First-principles data

Ga3Ag4InSr2 [No. 115] | PET-OMAD-S (machine-learned potential) | elastic stiffness constant C44: 25.77 GPa | Poisson's ratio (Voigt–Reuss–Hill average): 0.354 | v_L (polycrystal): 3.492 km s⁻¹ | transverse wave speed c_T in a polycrystalline solid: 1.661 km s⁻¹ | Debye temperature (elastic): 198.6 K
Mo6ZrP4 [No. 187] | SevenNet-0 (machine-learned potential) | elastic stiffness constant C44: 48.35 GPa | Poisson's ratio (Voigt–Reuss–Hill average): 0.412 | v_L (polycrystal): 5.933 km s⁻¹ | transverse wave speed c_T in a polycrystalline solid: 2.290 km s⁻¹ | Debye temperature (elastic): 312.9 K
Hg4CdSe2Te3 [No. 119] | SevenNet-l3i5 (machine-learned potential) | elastic stiffness constant C44: 16.72 GPa | Poisson's ratio (Voigt–Reuss–Hill average): 0.356 | v_L (polycrystal): 2.752 km s⁻¹ | transverse wave speed c_T in a polycrystalline solid: 1.301 km s⁻¹ | Debye temperature (elastic): 134.1 K
CuNi6Ir [No. 123] | SevenNet-0 (machine-learned potential) | elastic stiffness constant C44: 106.8 GPa | Poisson's ratio (Voigt–Reuss–Hill average): 0.361 | v_L (polycrystal): 5.426 km s⁻¹ | transverse wave speed c_T in a polycrystalline solid: 2.531 km s⁻¹ | Debye temperature (elastic): 376.9 K
Mn4SiC2As [No. 187] | PET-OMat-S (machine-learned potential) (remark: not the ground state) | elastic stiffness constant C44: 7.91 GPa | Poisson's ratio (Voigt–Reuss–Hill average): 0.414 | v_L (polycrystal): 5.310 km s⁻¹ | transverse wave speed c_T in a polycrystalline solid: 2.034 km s⁻¹ | Debye temperature (elastic): 308.3 K
ScKS2 [No. 194] | MACE-MPA-0 (machine-learned potential) | elastic stiffness constant C44: 25.35 GPa | Poisson's ratio (Voigt–Reuss–Hill average): 0.250 | v_L (polycrystal): 5.724 km s⁻¹ | transverse wave speed c_T in a polycrystalline solid: 3.306 km s⁻¹ | Debye temperature (elastic): 382.1 K
In2V3HfC2 [No. 156] | PET-OMAD-S (machine-learned potential) | elastic stiffness constant C44: 91.59 GPa | Poisson's ratio (Voigt–Reuss–Hill average): 0.245 | v_L (polycrystal): 5.389 km s⁻¹ | transverse wave speed c_T in a polycrystalline solid: 3.132 km s⁻¹ | Debye temperature (elastic): 429.4 K
CClN [No. 160] | PET-MAD-S 1.6+D3(BJ) (machine-learned potential) | elastic stiffness constant C44: 1.18 GPa | Poisson's ratio (Voigt–Reuss–Hill average): 0.324
CuRhW2Nb4 [No. 166] | SevenNet-0 (machine-learned potential) | elastic stiffness constant C44: 18.19 GPa | Poisson's ratio (Voigt–Reuss–Hill average): 0.450 | v_L (polycrystal): 4.466 km s⁻¹ | transverse wave speed c_T in a polycrystalline solid: 1.344 km s⁻¹ | Debye temperature (elastic): 179.3 K
ZrNiAuSi2 [I-4m2] | SevenNet-0 (machine-learned potential) | elastic stiffness constant C44: 25.90 GPa | Poisson's ratio (Voigt–Reuss–Hill average): 0.437 | v_L (polycrystal): 4.731 km s⁻¹ | transverse wave speed c_T in a polycrystalline solid: 1.583 km s⁻¹ | Debye temperature (elastic): 214.2 K
CdHgSe2 [R3m] | Stillinger-Weber (force field) | elastic stiffness constant C44: 21.84 GPa | Poisson's ratio (Voigt–Reuss–Hill average): 0.299 | v_L (polycrystal): 3.486 km s⁻¹ | transverse wave speed c_T in a polycrystalline solid: 1.867 km s⁻¹ | Debye temperature (elastic): 204.6 K
Ta4Hf4TeSe3 [No. 107] | rVV10 | elastic stiffness constant C44: 24.63 GPa | Poisson's ratio (Voigt–Reuss–Hill average): 0.228 | v_L (polycrystal): 3.143 km s⁻¹ | transverse wave speed c_T in a polycrystalline solid: 1.865 km s⁻¹ | Debye temperature (elastic): 220.6 K